Calculated properties

β-Ga$_2$O$_3$ (space group C2/m, No. 12), Mg-on-Ga substitution complexed with H in an interstitial position ($\mathrm{Mg_{Ga}}$–$\mathrm{H_{i}}$), minimum-energy configuration at every charge state
functional: r2SCAN
remark: not checked against measurements
relaxation volume (charge 0): 4.4 Å³
slope of the formation energy with tensile biaxial strain in the (001) plane (charge 0): -92 meV/%
slope of the formation energy with tensile strain under uniaxial stress along [100] (charge 0): -45 meV/%

ScAl7N8 (space group Cm), Ti on Sc's site, an ordered alloy, with the pure elements as reservoirs
functional: HSE06
remark: a hybrid suits this metal reservoir poorly; not checked against measurements
formation energy with Fermi level in mid gap: -0.13 eV
most stable charge with Fermi level in mid gap: 1 e
formation energy with Fermi level at valence band top (charge +1): -2.82 eV
formation energy with Fermi level at valence band top (charge 0): 1.02 eV
formation energy with Fermi level at valence band top (charge -1): 6.16 eV

the gas-phase ligand exchange Ru(CH3)Cp(CO)2 + AlH3 → RuHCp(CO)2 + AlH2(CH3)
functional: transition-state theory with Eckart tunneling on PW6B95-D3(BJ)//ωB97X-D3(BJ)
remark: not checked against measurements
log10 of the rate constant in cm³ molecule⁻¹ s⁻¹ (100 °C, high-pressure limit): -23.7
log10 of the rate constant in cm³ molecule⁻¹ s⁻¹ (200 °C, high-pressure limit): -21.6
log10 of the rate constant in cm³ molecule⁻¹ s⁻¹ (300 °C, high-pressure limit): -20.1
log10 of the rate constant in cm³ molecule⁻¹ s⁻¹ (400 °C, high-pressure limit): -19.1

reaction cyclo[C(C(C)(CH2))CHCHC(CO)CHCH]* → cyclo[C(CC)CHCHC(CO)CHCH]* + CH2* on Ru(10-11)
functional: harmonic transition-state theory on optB88-vdW//rev-vdW-DF2
remark: the same calculation in rev-vdW-DF2 missed its lab check on barriers
log10 of the forward rate constant in s⁻¹ (200 °C): 3.1
log10 of the forward rate constant in s⁻¹ (300 °C): 4.9
log10 of the forward rate constant in s⁻¹ (400 °C): 6.2
log10 of the backward rate constant in s⁻¹ (300 °C, per site at unit coverages): 5.3